DFT results

r²SCAN run on C13H11Br2N2Sb (space group Cm), 4 GPa finished: min. optical phonon freq. at Γ (imag. as negative) = 65.57 1/cm, direction-averaged optical dielectric constant = 4.135, directionally averaged long-wavelength refractive index = 2.033
r²SCAN+SOC run on CrPt2In (space group P4/mmm), -1.2% biaxial strain in the (001) plane finished: highest spin magnetic moment among all atomic sites = 3.734 μB, maximum absolute m_orb over all atomic sites = 0.034 μB
HSEsol run on C2N4O4Te3 (space group C2/c) finished: calculated direct gap E_g,dir = 1.291 eV
HSE06 run on Ta2Re4Mo (space group C2/m) finished: atomic volume = 16 A^3/atom
PET-OMat-S (machine-learned potential) run on AgGe2Zr (space group P4/nmm) finished: min. optical phonon freq. at Γ (imag. as negative) = 73.39 1/cm
LDA run on CoPdO3 (space group R-3) finished: density of electronic states g(E) within roughly 0.4 eV on either side of the Fermi level = 0.675 states/eV per atom
r²SCAN+D3(BJ) run on C6H8N2O2 (space group P21/c) finished: min. optical phonon freq. at Γ (imag. as negative) = 47.73 1/cm
TASK run on Cd3Be2S5 (space group Imm2), on the lattice of Cd3Be2Se5 finished: calculated direct gap E_g,dir = 2.916 eV
SOGGA run on AsBa4I5 (space group Immm) finished: calculated energy gap = 1.3 eV
LDA run on HgMgTe3Zn (space group Imm2) finished: atomic volume = 31 A^3/atom
HSE06 run on SrNiGa6 (space group P4/mmm) finished: c33 = 144.9 GPa, c44 = 29.44 GPa, ν (Hill average) = 0.275, longitudinal sound velocity v_l (polycrystalline) = 4.355 km/s, polycrystalline transverse sound velocity = 2.427 km/s, Debye temperature Θ_D from the average sound velocity = 304.2 K
r²SCAN run on LuS2 (space group C2/m) finished: Hill shear modulus = 37.82 GPa, isotropic Young's modulus in the Voigt–Reuss–Hill (VRH) scheme = 98.10 GPa, ν (Hill average) = 0.297, longitudinal sound velocity v_l (polycrystalline) = 4.624 km/s, polycrystalline transverse sound velocity = 2.485 km/s
r²SCAN+D3(BJ) run on HfS2SnTe2 (space group P-3m1) finished: density of electronic states g(E) within roughly 0.2 eV on either side of the Fermi level = 0.168 states/eV per atom
MGGAC run on MgSi2 (space group P42/mnm) finished: density of electronic states g(E) within roughly 0.2 eV on either side of the Fermi level = 0.265 states/eV per atom
PET-OMat-S (machine-learned potential) run on CN2TaW2 (space group P3m1) finished: K_0 = 351 GPa
HSE06+D3 run on C20H24N4O10 (space group P-1), 1.5 GPa (remark: doubtful) finished: direction-averaged hole mass m_h (harmonic mean) = 4.693 m_0
r²SCAN run on B2FeIrSc (space group I-4m2) finished: ΔH_f = -0.6 eV/atom
SCAN run on Cu3Bi (space group P63/mmc) finished: density of electronic states g(E) within roughly 0.2 eV on either side of the Fermi level = 0.287 states/eV per atom
HSE06 run on Al6As5Sb (space group P3m1) finished: calculated energy gap = 1.2 eV
LDA run on AlGaTe2 (space group Cm), +3% biaxial strain parallel to (001), zero out-of-plane strain finished: calculated direct gap E_g,dir = 0.418 eV
PET-OMat-S (machine-learned potential) run on NiRh4Zr3 (space group P4/mmm) finished: K_0 = 160 GPa
PET-OMAD-S (machine-learned potential) run on AgMoPd4 (space group Pmmm), ε_biax = +2.4% in the (010) plane finished: atomic volume = 15 A^3/atom
PBEsol run on MnPd9Ta2 (space group I4/mmm), +2.4% strain applied along the [100] axis (remark: not the ground state) finished: density of electronic states g(E) within roughly 0.4 eV on either side of the Fermi level = 0.527 states/eV per atom, spin polarisation of the electronic states near the Fermi level = 5.15 %, highest spin magnetic moment among all atomic sites = 4.199 μB, strain energy = 6.438 meV per atom, axial stress under uniaxial loading (tensile positive) = 5.532 GPa
PBEsol+SOC run on CoGa5U (space group P4/mmm) finished: density of electronic states g(E) within roughly 0.2 eV on either side of the Fermi level = 0.825 states/eV per atom